First-principles data

NiAs-type scandium monotelluride | PBEsol | net spin moment 0.0 Bohr magnetons per atom
monoclinic LiLa(CN$_2$)$_2$ in P2$_1$/m, #11 | r2SCAN+rVV10 | net spin moment 0.0 Bohr magnetons per atom
ScAgGe in P-62m | r2SCAN | net spin moment 0.0 Bohr magnetons per atom
D03 Ta$_3$W | r2SCAN | net spin moment 0.0 Bohr magnetons per atom
hexagonal Hf$_6$RuBi$_2$ in P-62m, #189 | r2SCAN | net spin moment 0.0 Bohr magnetons per atom
tetragonal BeZnPb$_2$As$_4$ in I-4, #82 | r2SCAN | net spin moment 0.0 Bohr magnetons per atom
orthorhombic ZnInON in Pca2$_1$, #29 | r2SCAN | net spin moment 0.0 Bohr magnetons per atom
tetragonal Nb$_2$Ru$_3$Cd in P4/mmm, #123 | r2SCAN | net spin moment 0.0 Bohr magnetons per atom
orthorhombic ZnAlON in Pca2$_1$, #29 | r2SCAN+rVV10 | net spin moment 0.0 Bohr magnetons per atom
tetragonal SrGe$_3$ in I4/mmm, #139 | r2SCAN | net spin moment 0.0 Bohr magnetons per atom
tetragonal Na$_3$Sn$_5$ in I4/mmm, #139 | r2SCAN | net spin moment 0.0 Bohr magnetons per atom
tetragonal La$_3$V$_2$N$_6$ in I4/mmm, #139 | r2SCAN | net spin moment 0.0 Bohr magnetons per atom